{"formula": "B27 TiSi", "case": "neutral O interstitial (Oᵢ), Si-rich case, periodic cell with 32 atoms", "xc": "DFT (r2SCAN)", "formation energy [eV]": -1.21}